Calculated properties

compound  system  theory  remark  result
N dangling bond (backed by two Al and one Ga) with O in place of the N near the interface of SiO2 on the polar faces of Al0.25Ga0.75N  distance from interface 2 1.0 Å, within Al0.25Ga0.75N, (000-1) N-face in contact with SiO2  hybrid DFT (HSE06)  one site in one model  total spin magnetization in charge state 0 0.00 μB; nearest-neighbour distance of the O atom (O–Al), q = 0 1.813 angstrom; IAO charge of the O atom, charge state 0 -0.83 e
reaction C2F5CH2OH(g) + e⁻ → CF3CF2CH2(g) + OH⁺(g) + 2e⁻  parent molecule: 2,2,3,3,3-pentafluoro-1-propanol  ωB97M-V//ωB97X-D3(BJ)  -  thermochemical onset at 0 K 16.97 eV